With r²SCAN+rVV10//rev-vdW-DF2, we obtain for RuI2 adsorbed on the Ru(0001) surface (remark: the same calculation in rev-vdW-DF2 missed its lab check) a formation energy relative to Ru(s), HI(g) and H2(g) of -3.63 eV.
With HSE06, we obtain for interstitial H near the interface of amorphous HfO2 on amorphous In2O3 (3.0 Å into the amorphous HfO2 from interface 2, bonded to 1 O at charge +1, bonded to 3 Hf at charge -1, Fermi level at the VBM of amorphous In2O3, against H2 molecules) (remark: one site in one model; not converged with the cell's size; not checked against measurements) a formation energy, charge state -1 of 4.10 eV.
With HSE06 (relaxed in HSE06), we obtain for N on O's site in amorphous In-Zn oxide (In:Zn = 2:1) (at an O site originally bonded to In at 2.09 Å, In at 2.09 Å, In at 2.12 Å, Fermi level at the conduction band minimum, against ½N2 and ½O2) (remark: a learned potential made the glass; not checked against measurements, and a related check on crystals missed; one site in one model) a formation energy of the defect in the +1 charge state of 4.38 eV and a formation energy of the defect in the 0 charge state of 4.54 eV.
Calculations on NH/Al3Ta(110) (Al-terminated) with optB88-vdW//rev-vdW-DF2 (remark: the same calculation in rev-vdW-DF2 missed its lab check) yield a formation energy referenced to gas-phase NH3 and H2 of -1.03 eV.
Calculations on interstitial H in amorphous Ga-Zn oxide (Ga:Zn = 5:1) (mean over sites, Fermi level at the conduction band minimum, against ½H2) with r2SCAN (remark: a learned potential made the glass; not checked against measurements; some of its traps are shallow in r2SCAN, and may ionise in a larger cell) yield a formation energy of the defect in the -1 charge state of 0.62 eV.
With rev-vdW-DF2, we obtain for CoH(tmeda)Cl adsorbed on Al/Co-terminated CoAl(110) (tmeda: tetramethylethylenediamine) (remark: this method missed its lab check; the program warned about an electronic state; some starts fell apart, so it may be short-lived) a ΔE_f (vs. Co(s), CH4(g), NH3(g), HCl(g), H2(g)) of 2.94 eV.
Calculations on SiCl2F/CoSi2(111) (Si-terminated) with optB88-vdW//rev-vdW-DF2 (remark: the same calculation in rev-vdW-DF2 missed its lab check) yield a formation energy relative to HF(g), SiH4(g), HCl(g) and H2(g) of -3.97 eV.
Calculations on MeCp adsorbed on Si-terminated PtSi(011) (axes b < a < c) with rev-vdW-DF2 (remark: this method missed its lab check) yield a formation energy referenced to gas-phase CH4 and H2 of 5.10 eV.